Calculated properties

rutile GeO2, scandium-for-germanium substitution (ScGe), charge 0, spin 1/2, about Cs symmetry, nucleus: O with 3 Ge at 1.89 to 1.91 Å, 2.61 Å from the atom with the most spin, mean of 2 alike
functional: HSE06
net p spin on the atom (in its PAW sphere): 0.034 electrons

wurtzite AlN [No. 186], sodium-for-aluminum substitution (NaAl), charge 0, spin 1, about Cs symmetry, nucleus: N with 3 Al at 1.88 to 1.91 Å and 1 Na at 2.21 Å, with the most spin, mean of 2 alike
functional: HSE06
net p spin on the atom (in its PAW sphere): 0.495 electrons

α-quartz SiO2 [No. 154], sulfur-oxygen pair (S_O–O_i), charge -1, spin 1/2, about C1 symmetry, nucleus: O with 2 Si at 1.62 Å, 2.77 Å from the atom with the most spin
functional: HSE06
remark: this charge is never the stable one
net p spin on the atom (in its PAW sphere): 0.012 electrons

sinoite (Si2N2O), aluminum-oxygen pair (AlSi–ON), charge -1, spin 1/2, about C1 symmetry, nucleus: O with 2 Si at 1.62 to 1.63 Å, 1.62 Å from the atom with the most spin
functional: HSE06
remark: this charge is never the stable one
net p spin on the atom (in its PAW sphere): 0.061 electrons

zircon-type HfSiO4, titanium-vacancy pair (TiHf–VSi), charge -3, spin 1/2, about Cs symmetry, nucleus: O with 2 Hf at 2.05 to 2.12 Å and 1 O at 2.21 Å, with the most spin
functional: HSE06
net p spin on the atom (in its PAW sphere): 0.707 electrons

cubic BN [No. 216], vacancy-hydrogen pair (V_B–H_i), charge +1, spin 3/2, about C3v symmetry, nucleus: N with 3 B at 1.53 Å, with the most spin, mean of 3 alike
functional: HSE06
remark: a state with opposed spins is lower; not HSE06's ground state
net p spin on the atom (in its PAW sphere): 0.499 electrons

MgO [Fm-3m], Ti on Mg's site next to a vacancy of O, charge 0, spin 1, about C4v symmetry, nucleus: O with 6 Mg at 2.10 to 2.11 Å, 4.59 Å from the atom with the most spin, mean of 4 alike
functional: HSE06
net p spin on the atom (in its PAW sphere): -0.002 electrons

monoclinic HfO2, niobium-silicon pair (NbHf–SiHf), charge -2, spin 1/2, about C1 symmetry, nucleus: O with 1 Si at 1.68 Å and 2 Hf at 2.11 to 2.19 Å, 4.43 Å from the atom with the most spin
functional: HSE06
remark: may be spin-contaminated
net p spin on the atom (in its PAW sphere): -0.035 electrons